Simulation summary

We ran PBE0-D3(BJ)/SMD//B3LYP-D4 on Si-Si bond cleavage in SiF3-SiH3 (a cluster model of silicon) by OH⁻ in aqueous solution (3 further explicit waters, etchant at 1 mol/L, associative path) (remark: this method missed its lab check; no saddle was found, so a constrained structure stands in for it) and found that its Gibbs energy of the first transition state relative to the separated reactants (Si-O forms, 25 °C) is 43.8 kJ/mol. When aqueous Si–Si hydrolysis of the silicon model cluster Si(SiH3)2F–SiH3 (3 further explicit waters, in pure water, associative path) is calculated with ωB97M-V/C-PCM//B3LYP-D4 (remark: this method missed its lab check; in ωB97M-V/SMD it lies below a neighboring minimum, so is no barrier from that side), the Gibbs energy of the first transition state relative to the separated reactants (Si-O forms and 2 H transfers, 25 °C) is 83.3 kJ/mol. When the aqueous cleavage of the Si-F bond of Si(SiH3)3-F (a cluster model of silicon after a halogen's etch) by water (helped by HF) (3 further explicit waters, etchant at 1 mol/L, associative path) is calculated with ωB97M-V/SMD//B3LYP-D4 (remark: this method missed its lab check; no saddle was found, so a constrained structure stands in for it), the Gibbs energy of the first transition state relative to the separated reactants (Si-O forms, 25 °C) is 58.5 kJ/mol. When the aqueous oxidation of the Si-Si bond of SiH-Si under the dimer of a nine-atom cage cut from Si(100) and capped with H (a cluster model of silicon) by HO2⁻ (3 further explicit waters, etchant at 1 mol/L, multistep oxidation) is calculated with LC-ωPBE-D3(BJ)/SMD//B3LYP-D4 (remark: this method missed its lab check; the vibrations don't confirm a saddle), the Gibbs energy of the first transition state relative to the separated reactants (Si-O forms, 25 °C) is 33.9 kJ/mol. We ran r2SCAN-D4/SMD//B3LYP-D4 on the aqueous cleavage of the Si-H bond of Si(SiH3)(CH3)(OH)-H (a cluster model of silicon with carbon) by F⁻ (3 further explicit waters, etchant at 1 mol/L, associative path) (remark: this method missed its lab check; in ωB97M-V/SMD it lies below a neighboring minimum, so is no barrier from that side) and found that its Gibbs energy of the first transition state relative to the separated reactants (Si-F forms, 25 °C) is 46.5 kJ/mol and its Gibbs energy of the third transition state relative to the separated reactants (H transfer, 25 °C) is 48.5 kJ/mol. We ran ωB97M-V/C-PCM//B3LYP-D4 on the Ge-Ge bond-breaking step in germanium etching by aqueous F⁻ (cluster model GeHF2-GeH3) (3 further explicit waters, etchant at 1 mol/L, associative path) (remark: this method missed its lab check; no saddle was found, so a constrained structure stands in for it; in ωB97M-V/SMD it lies below a neighboring minimum, so is no barrier from that side) and found that its Gibbs energy of the first transition state relative to the separated reactants (Ge-F forms, 25 °C) is 38.8 kJ/mol. When the aqueous cleavage of the Si-O bond of SiF3-OSi(CH3)3 (a cluster model of a silylated oxide or low-k film) by F⁻ (3 further explicit waters, etchant at 1 mol/L, associative path) is calculated with r2SCAN-D4/SMD//B3LYP-D4 (remark: this method missed its lab check; no saddle was found, so a constrained structure stands in for it), the Gibbs energy of the first transition state relative to the separated reactants (Si-F forms, 25 °C) is 31.4 kJ/mol. When the aqueous cleavage of the Si-O bond of Si-OH at a corner of the cube Si8O12, whose other corners bear H (a cluster model of SiO2) by HF2⁻ (3 further explicit waters, etchant at 1 mol/L, associative path) is calculated with LC-ωPBE-D3(BJ)/SMD//B3LYP-D4 (remark: this method missed its lab check; in ωB97M-V/SMD it lies below a neighboring minimum, so is no barrier from that side), the Gibbs energy of the first transition state relative to the separated reactants (Si-F forms and H transfer, 25 °C) is 13.1 kJ/mol. We ran LC-ωPBE-D3(BJ)/SMD//B3LYP-D4 on aqueous-phase acidic Si–F hydrolysis with H3O⁺ in a SiH2(SiH3)–F cluster representing silicon after halogen etching (3 further explicit waters, etchant at 1 mol/L, associative path) (remark: this method missed its lab check; no saddle was found, so a constrained structure stands in for it; probably too high, as the hydronium must stay beside the bond) and found that its Gibbs energy of the first transition state relative to the separated reactants (Si-O forms, 25 °C) is 56.8 kJ/mol. We ran LC-ωPBE-D3(BJ)/SMD//B3LYP-D4 on the reaction in which H2O2 in water oxidizes the silicon–germanium bond of the SiGe model cluster SiH(SiH3)2-GeH3 (3 further explicit waters, etchant at 1 mol/L, multistep oxidation) (remark: this method missed its lab check; in ωB97M-V/SMD it lies below a neighboring minimum, so is no barrier from that side) and found that its Gibbs energy of the first transition state relative to the separated reactants (Si-O forms and 2 H transfers, 25 °C) is 108.0 kJ/mol. When aqueous-phase silicon–nitrogen bond hydrolysis assisted by H2SO4 in silicon nitride modeled as the Si(OH)3-NHSiH3 cluster (3 further explicit waters, etchant at 1 mol/L, its parts already together, associative path) is calculated with LC-ωPBE-D3(BJ)/SMD//B3LYP-D4 (remark: this method missed its lab check; in ωB97M-V/SMD it lies below a neighboring minimum, so is no barrier from that side), the Gibbs energy of the first transition state relative to the separated reactants (Si-O forms, 25 °C) is 22.4 kJ/mol. When splitting of SiF3–CH3 (a cluster mimicking low-k organosilica) at the Si–C bond by F⁻ in water (2 further explicit waters, etchant at 1 mol/L, associative path) is calculated with r2SCAN-D4/SMD//B3LYP-D4 (remark: this method missed its lab check; no saddle was found, so a constrained structure stands in for it; in ωB97M-V/SMD it lies below a neighboring minimum, so is no barrier from that side), the Gibbs energy of the first transition state relative to the separated reactants (Si-F forms, 25 °C) is 27.8 kJ/mol. We ran r2SCAN-D4/SMD//B3LYP-D4 on Si–Si bond cleavage in the silicon cluster model SiH3-SiH3 by NH3 in water (3 further explicit waters, etchant at 1 mol/L, direct path with no adduct) (remark: this method missed its lab check; no saddle was found, so a constrained structure stands in for it) and found that its Gibbs energy of the first transition state relative to the separated reactants (Si-N forms and Si-Si breaks, 25 °C) is 148.6 kJ/mol. We ran ωB97M-V/C-PCM//B3LYP-D4 on the silicon nitride wet-etch step in which H2O cleaves the Si-N bond of the model cluster SiF3-N(SiH3)2 in aqueous solution (3 further explicit waters, in pure water, associative path) (remark: this method missed its lab check; no saddle was found, so a constrained structure stands in for it) and found that its Gibbs energy of the first transition state relative to the separated reactants (Si-O forms and H transfer, 25 °C) is 34.6 kJ/mol. When the splitting of the silicon–bromine bond of SiH2(SiH3)–Br (a cluster mimicking silicon etched with a halogen) by HF2⁻ in water (3 further explicit waters, etchant at 1 mol/L, associative path) is calculated with ωB97M-V/SMD//B3LYP-D4 (remark: this method missed its lab check; no saddle was found, so a constrained structure stands in for it; in ωB97M-V/SMD it lies below a neighboring minimum, so is no barrier from that side), the Gibbs energy of the first transition state relative to the separated reactants (Si-F forms, 25 °C) is 25.9 kJ/mol. We ran r2SCAN-D4/SMD//B3LYP-D4 on the aqueous cleavage of the Si-Br bond of Si(SiH3)3-Br (a cluster model of silicon after a halogen's etch) by water (helped by F⁻) (3 further explicit waters, etchant at 1 mol/L, associative path) (remark: this method missed its lab check; no saddle was found, so a constrained structure stands in for it; in ωB97M-V/SMD it lies below a neighboring minimum, so is no barrier from that side) and found that its Gibbs energy of the first transition state relative to the separated reactants (Si-O forms, 25 °C) is 26.4 kJ/mol. When HF-induced Ge-Ge bond breaking in Ge(GeH3)F2-GeH3 (a germanium cluster model) in water (3 further explicit waters, etchant at 1 mol/L, direct path with no adduct) is calculated with ωB97M-V/SMD//B3LYP-D4 (remark: this method missed its lab check; the vibrations don't confirm a saddle), the Gibbs energy of the first transition state relative to the separated reactants (Ge-F forms, Ge-Ge breaks and 2 H transfers, 25 °C) is 145.0 kJ/mol. We ran ωB97M-V/SMD//B3LYP-D4 on the reaction in which H2O2 in water oxidizes the indium–antimony bond of the InSb model cluster InCl2(H2O)-SbH2 (3 further explicit waters, etchant at 1 mol/L, multistep oxidation) (remark: this method missed its lab check; probably too high, as this functional overestimates saddles with a long O-O bond; includes the metal's uptake of water; the metal may hold too few waters) and found that its Gibbs energy of the first transition state relative to the separated reactants (Sb-O forms, O-O breaks and 3 H transfers, 25 °C) is 122.5 kJ/mol. We ran LC-ωPBE-D3(BJ)/SMD//B3LYP-D4 on the aqueous cleavage of the Si-O bond of Si(CH3)3-OSiH3 (a cluster model of a low-k organosilicate) by H2O2 (keeping its O-O bond) (3 further explicit waters, etchant at 1 mol/L, associative path) (remark: this method missed its lab check; in ωB97M-V/SMD it lies below a neighboring minimum, so is no barrier from that side) and found that its Gibbs energy of the first transition state relative to the separated reactants (Si-O forms and 2 H transfers, 25 °C) is 139.1 kJ/mol and its Gibbs energy of the second transition state relative to the separated reactants (Si-O breaks and 2 H transfers, 25 °C) is 136.8 kJ/mol. When the reaction in which Br2 in water oxidizes the indium–phosphorus bond of the InP model cluster InCl2(H2O)-PH2 (3 further explicit waters, etchant at 1 mol/L, multistep oxidation) is calculated with LC-ωPBE-D3(BJ)/SMD//B3LYP-D4 (remark: this method missed its lab check; no saddle was found, so a constrained structure stands in for it; includes the metal's uptake of water; the metal may hold too few waters), the Gibbs energy of the first transition state relative to the separated reactants (P-Br forms and Br-Br breaks, 25 °C) is 17.4 kJ/mol. When the wet-chemical oxidation by aqueous H2O2 of the Si-Si bond of Si(OH)F-Si on a Si(100)-like edge of a 10-atom Si cage cluster passivated with H (3 further explicit waters, etchant at 1 mol/L, multistep oxidation) is calculated with LC-ωPBE-D3(BJ)/SMD//B3LYP-D4 (remark: this method missed its lab check; in ωB97M-V/SMD it lies below a neighboring minimum, so is no barrier from that side), the Gibbs energy of the first transition state relative to the separated reactants (Si-O forms and H transfer, 25 °C) is 43.3 kJ/mol. When the aqueous cleavage of the Si-Si bond of Si(OH)-Si under the dimer of a nine-atom cage cut from Si(100) and capped with H (a cluster model of silicon) by HF (3 further explicit waters, etchant at 1 mol/L, associative path) is calculated with LC-ωPBE-D3(BJ)/SMD//B3LYP-D4 (remark: this method missed its lab check; in ωB97M-V/SMD it lies below a neighboring minimum, so is no barrier from that side), the Gibbs energy of the first transition state relative to the separated reactants (Si-F forms and 2 H transfers, 25 °C) is 56.4 kJ/mol. We ran PBE0-D3(BJ)/SMD//B3LYP-D4 on the aqueous cleavage of the Si-N bond of SiF3-NHSiH3 (a cluster model of silicon nitride) by water (helped by HF) (3 further explicit waters, etchant at 1 mol/L, associative path) (remark: this method missed its lab check; in ωB97M-V/SMD it lies below a neighboring minimum, so is no barrier from that side; the vibrations don't confirm a saddle) and found that its Gibbs energy of the first transition state relative to the separated reactants (Si-O forms, 25 °C) is 30.1 kJ/mol. We ran LC-ωPBE-D3(BJ)/SMD//B3LYP-D4 on the aqueous cleavage of the P-O bond of PO(OH)2-OPO(OH)2 (a cluster model of phosphosilicate glass) by OH⁻ (3 further explicit waters, etchant at 1 mol/L, dissociative path) (remark: this method missed its lab check; no saddle was found, so a constrained structure stands in for it; in ωB97M-V/SMD it lies below a neighboring minimum, so is no barrier from that side) and found that its Gibbs energy of the first transition state relative to the separated reactants (P-O breaks and 3 H transfers, 25 °C) is 5.1 kJ/mol and its Gibbs energy of the second transition state relative to the separated reactants (P-O forms, 25 °C) is 8.1 kJ/mol. When Si–O bond cleavage in SiH2(OH)–OSiH3 (HSQ cluster model) by H2O in aqueous solution (3 further explicit waters, in pure water, associative path) is calculated with PBE0-D3(BJ)/SMD//B3LYP-D4 (remark: this method missed its lab check; in ωB97M-V/SMD it lies below a neighboring minimum, so is no barrier from that side), the Gibbs energy of the first transition state relative to the separated reactants (Si-O forms and 2 H transfers, 25 °C) is 69.7 kJ/mol and the Gibbs energy of the second transition state relative to the separated reactants (Si-O breaks and H transfer, 25 °C) is 70.6 kJ/mol. We ran ωB97M-V/SMD//B3LYP-D4 on the breaking of the Ge-O bond in a cluster model of GeO2, GeF3-OGe(OH)3, by aqueous H2O2 along a pathway that preserves the latter's O-O bond (3 further explicit waters, etchant at 1 mol/L, associative path) (remark: this method missed its lab check; no saddle was found, so a constrained structure stands in for it; in ωB97M-V/SMD it lies below a neighboring minimum, so is no barrier from that side) and found that its Gibbs energy of the first transition state relative to the separated reactants (Ge-O forms, 25 °C) is 23.3 kJ/mol. When silicon oxidation by aqueous H2O2 in the cluster approximation (Si-Si bond of SiH(SiH3)2-SiH3) (3 further explicit waters, etchant at 1 mol/L, multistep oxidation) is calculated with ωB97M-V/C-PCM//B3LYP-D4 (remark: this method missed its lab check; in ωB97M-V/SMD it lies below a neighboring minimum, so is no barrier from that side), the Gibbs energy of the first transition state relative to the separated reactants (Si-O forms and 2 H transfers, 25 °C) is 110.1 kJ/mol. We ran ωB97M-V/SMD//B3LYP-D4 on the aqueous cleavage of the Si-Ge bond of SiH(SiH3)2-GeH3 (a cluster model of SiGe) by HF (3 further explicit waters, etchant at 1 mol/L, associative path) (remark: this method missed its lab check; in ωB97M-V/SMD it lies below a neighboring minimum, so is no barrier from that side) and found that its Gibbs energy of the first transition state relative to the separated reactants (Si-F forms and 2 H transfers, 25 °C) is 76.4 kJ/mol and its Gibbs energy of the third transition state relative to the separated reactants (H transfer, 25 °C) is 99.5 kJ/mol. When the aqueous cleavage of the Si-O bond of SiF3-OSiH3 (a cluster model of SiO2) by water (helped by NH3) (3 further explicit waters, etchant at 1 mol/L, associative path) is calculated with r2SCAN-D4/SMD//B3LYP-D4 (remark: this method missed its lab check; no saddle was found, so a constrained structure stands in for it; in ωB97M-V/SMD it lies below a neighboring minimum, so is no barrier from that side), the Gibbs energy of the first transition state relative to the separated reactants (Si-O forms, 25 °C) is 25.9 kJ/mol. We ran r2SCAN-D4/SMD//B3LYP-D4 on the solution-phase oxidation by HO2⁻ of the Si–Ge linkage in Si(SiH3)2(OH)–GeH3 (a cluster mimicking SiGe, with water as solvent) (3 further explicit waters, etchant at 1 mol/L, multistep oxidation) (remark: this method missed its lab check; in ωB97M-V/SMD it lies below a neighboring minimum, so is no barrier from that side) and found that its Gibbs energy of the first transition state relative to the separated reactants (Si-O forms, 25 °C) is 18.4 kJ/mol. We ran ωB97M-V/SMD//B3LYP-D4 on the aqueous cleavage of the Si-O bond of Si(CH3)3-OSi(OH)3 (a cluster model of a silylated oxide or low-k film) by HO2⁻ (keeping its O-O bond) (3 further explicit waters, etchant at 1 mol/L, associative path) (remark: this method missed its lab check; in ωB97M-V/SMD it lies below a neighboring minimum, so is no barrier from that side) and found that its Gibbs energy of the first transition state relative to the separated reactants (Si-O forms, 25 °C) is 47.0 kJ/mol. When Si-Si bond oxidation by peracetic acid in water (Si cluster model SiH(OH)2-SiH3) (3 further explicit waters, etchant at 1 mol/L, multistep oxidation) is calculated with r2SCAN-D4/SMD//B3LYP-D4 (remark: this method missed its lab check; in ωB97M-V/SMD it lies below a neighboring minimum, so is no barrier from that side), the Gibbs energy of the first transition state relative to the separated reactants (Si-O forms and H transfer, 25 °C) is 48.4 kJ/mol.